DFT results

crystal & space group & case & theory & result \\
\hline
tetragonal ScInN$_{2}$ & #141 & - & GGA-PBEsol & min. optical phonon freq. at Γ (imag. as negative) 140.6 cm^-1; average high-frequency dielectric constant 9.543; mean coefficient of linear thermal expansion at T = 300 K 9.520 ×10⁻⁶ K⁻¹; linear thermal expansivity normal to the c-axis at 300 K 9.906 ×10⁻⁶ K⁻¹; linear thermal expansion coefficient parallel to the c axis at 300 K 8.748 ×10⁻⁶ K⁻¹; Grüneisen coefficient at a temperature of 300 K 1.967 \\
tetragonal Ba$_{3}$CuN$_{2}$O & #123 & - & PBEsol+SOC & N(E) within ~0.2 eV of E$_{F}$ 0.492 states/eV per atom \\
rhombohedral Ca$_{4}$N$_{2}$BrI & #166 & - & B3LYP+SOC & calculated electronic band gap 3.66 eV \\
stannite CZTSe & - & -1.6% uniaxial strain along [110] & GGA-PBEsol & ΔE vs. the undeformed cell 1.256 meV per atom; uniaxial stress (tension positive) -1.122 GPa \\